DFT results

HISS gives a Ga vacancy near the interface of Al2O3 on In0.5Ga0.5As(110) (1.0 Å into the In0.5Ga0.5As from interface 1, the upper (110) face of In0.5Ga0.5As against Al2O3, at a site bonded to 3 As + 1 O) (remark: one site in one model; the defect moves or rebonds away from this site; includes a wider rearrangement of the stack; not converged with the cell's size; the same calculation in HSE06 missed its lab check) a thermodynamic charge transition level ε(+1/-1) referenced to the In0.5Ga0.5As valence band maximum of 0.36 eV.